BaLa$_2$Co [R3m], Ru$_{Co}$, on 1 of 7 sublattice sites | r2SCAN meta-GGA | cell length a 4.163 Å | c-axis length 30.01 Å | average distance from the impurity site to the 6 nearest atoms 2.828 Å | volume change per atom 0.749 %
K2CaSnO4 [P2/m] | r2SCAN meta-GGA | cell length a 5.837 Å | lattice parameter b 3.334 Å | c-axis length 6.427 Å